Simulation summary

| crystal | space group | system | theory | result |
|---|---|---|---|---|
| Ta₃Mo (100) | No. 51 | 11.5 Å thick | EAM (force field) | surface energy per unit area 2.07 J/m2 |
| Ga₃As₂Sb | No. 146 | neutral gallium antisite on the arsenic site (GaAs) (site 1 of 2), 24 atoms per supercell | r²SCAN | avg. 1NN radial relaxation around the defect (+ outward, − inward) -0.031 angstrom; greatest distance moved by any host atom 0.205 angstrom |
| Sr₂ZnO₂I₂ | No. 139 | 2D slab, layer count 3 | rVV10 | EA 4.07 eV |
| MoVTe₄ | No. 8 | 2D slab, layer count 2 | rVV10 | cleavage energy Ecl 0.56 J/m2 |